Compound	Symmetry	Case	Theory	Remark	Result	expt.
B3 aluminium antimonide	-	neutral O_{i}, 54-atom cell, Sb-rich growth conditions	PBE+D3(BJ)	-	formation energy -1.66 eV	-
zinc-blende CdTe	F-43m	-	PBEsol	-	lattice constant a 6.493 Å; density 5.824 g/cm³; mean distance to the nearest neighbour 2.812 Å; shortest distance between two atoms 2.812 Å	a = 6.481 Å (cubic), density = 5.86 g/cm³ (cubic)
SnSiC2	P63mc	-	PBE	-	lattice constant a 3.342 Å; lattice constant c 11.04 Å	-
ZrSn2S6	C2/m	-	HSE06@PBE	-	computed band gap 1.32 eV	-
Ti2MoSi6(001)	C222	12.9 Å thick layer	PBEsol	-	density of states within about 0.2 eV of the Fermi level 0.613 states/eV per atom	-
elemental selenium (Se)	P3121	-	PBE+D3(BJ)	-	lattice constant a 4.060 Å; lattice constant c 5.136 Å; density 5.367 g/cm³; mean distance to the nearest neighbour 2.445 Å; mean distance from Se to its 2 nearest neighbours 2.445 Å	a = 4.35, c = 4.95 Å (286 K), density = 4810 kg/m³ (grey)
Fe2CoPd(110)	P4/mmm	7.8 Å thick layer	LDA	-	work function 4.81 eV	-
RuGe(110)	Pm-3m	10.6 Å thick layer	rev-vdW-DF2	-	work function 5.11 eV	-
HfTiN2	Pmmm	C_{N} (next to 2 Hf and 4 Ti), +0.5% (100) biaxial strain ({110} of the parent cubic lattice), 1 out of 16 replaced	PBE	-	density of states within about 0.4 eV of the Fermi level 0.380 states/eV per atom	-
InGa3Te2Se2	P3m1	neutral In_{Te} (next to 3 Ga), 32-atom supercell	PBE+D3	doubtful	net spin moment of the cell 0.134 μB; largest spin moment on one atom 0.033 μB	-
MgZn3S3Se	Cm	-	HSE06+D3(BJ)	-	computed smallest direct gap 3.198 eV	-
ScAl2N3	Cm	-	LDA	-	volume 11.3 Å³/atom	-
Sc4Y2O9	R3	N substituting for O (site 3 of 5), 11.1% N	r2SCAN	-	computed widest gap near the Fermi level 1.956 eV; computed gap between filled and empty levels 1.519 eV	-
CuInSnO4	Imma	-	r2SCAN	-	density of states within about 0.4 eV of the Fermi level 0.185 states/eV per atom; spin polarisation near the Fermi level -65.38 %; largest spin moment on one atom 0.266 μB	-
2H-molybdenum(IV) telluride	P63/mmc	2D form, 2 monolayers	LDA	-	ionization energy 5.00 eV	MoTe2 (P63/mmc): ionisation energy = 4.9 eV ((0001) face, photoemission)
CsRb3Pd2Bi2As2	Amm2	-	SevenNet-l3i5 (machine-learned potential)	-	formation energy -0.46 eV/atom	-
half-Heusler LiAlGe	-	-	PBEsol+D3(BJ)	-	density of states within about 0.4 eV of the Fermi level 0.040 states/eV per atom	-
tantalum(IV) carbide (TaC)	-	thin film exposing the (110) face, ~8 Å thick, outermost Ta replaced by Nb	r2SCAN	-	density of states within about 0.2 eV of the Fermi level 0.454 states/eV per atom	-
ZrTi3Si4	Pm	neutral Zr_{Ti} (site 2 of 3), 32-atom supercell	PBE	-	mean outward shift of the defect site's first shell of neighbours 0.053 Å; largest shift of a host atom 0.073 Å	-
Al2PSb(010)	Cm	8.3 Å thick layer	PBE	-	surface energy 0.60 J/m2	-
α′-Ag3In	Pm-3m	(111) surface, 9.6 Å film	PBEsol	-	mean distance to the nearest neighbour 2.900 Å; distance between the film's outermost nuclei 7.640 Å; shortest distance between two atoms 2.888 Å	-
orthorhombic plumbous oxide	-	2D form, 2 monolayers	rev-vdW-DF2	-	electron affinity 2.53 eV	-
MgNiO2	R-3m	neutral V_{Mg}, 28-atom supercell	PBE	-	mean outward shift of the defect site's first shell of neighbours 0.186 Å; largest shift of a host atom 0.195 Å	-
ZrTi2N3	Immm	-	PBE	-	volume 10.5 Å³/atom	-